Calculated properties

At the r2SCAN level, tetragonal Ca$_{2}$Ag$_{3}$AuAl$_{4}$ [P$\bar{4}$m2] shows a magnitude of e²qQ/h at the Au site of 29.4 MHz and a highest ν$_{NQR}$(Au) of 14.7 MHz.

According to r2SCAN, monoclinic Cs$_{2}$IrH$_{4}$F$_{10}$ [P2$_{1}$/c] has a magnitude of e²qQ/h at the Ir site of 800 MHz and a highest ν$_{NQR}$(Ir) of 405 MHz.

At the r2SCAN level, LuIrGe [Pnma] shows a magnitude of e²qQ/h at the Ir site of 279 MHz and a highest ν$_{NQR}$(Ir) of 158 MHz.

According to r2SCAN, EuAuIn2 [Cmcm] has a magnitude of e²qQ/h at the Au site of 68.3 MHz and a highest ν$_{NQR}$(Au) of 38.7 MHz.